Calculated properties

r2SCAN predicts that WSe3 in Pm-3m (+2.4% biaxial strain in the (001) plane) (remark: doubtful: the k-mesh, or the interpolation on it, may be too coarse) has a shortest W–neighbor distance in the first coordination shell of 2.428 Å and a perpendicular strain ε_⊥ along the (001) normal of -1.313 %. r2SCAN+rVV10 gives tungsten dichloride dioxide (WO₂Cl₂) in Pmc2₁ (remark: doubtful) a shortest W–neighbor distance in the first coordination shell of 1.753 Å and a maximum distance from W to its first-shell neighbors of 1.769 Å. r2SCAN gives MgWS₄ in P2/c a shortest W–neighbor distance in the first coordination shell of 2.229 Å and a maximum distance from W to its first-shell neighbors of 2.571 Å. r2SCAN gives Fr₂WOCl₅ in I4mm ((001) plane strained biaxially by +3%, remaining dimensions unchanged) (remark: doubtful: two programs disagree under PBEsol) a shortest W–neighbor distance in the first coordination shell of 1.702 Å and a maximum distance from W to its first-shell neighbors of 1.702 Å.